Computed values

According to rev-vdW-DF2, a sheet of Ge2SSe (space group P21/m) (3 layers) has an electron affinity of 3.78 eV.
At the PBE+D3(BJ) level, a 2D form of Hf2ZrSe6 (space group P-31m) (layer count 3) shows an electron affinity of 5.14 eV.
According to DFT (PBEsol), SiGe (010) (space group Imm2) (17.8 Å thick hydrogen-passivated film) has an electron affinity of 3.66 eV.
According to MS2, HfSiO4 (010) (space group Cmmm) (13.1 Å slab) has an electron affinity of 5.58 eV.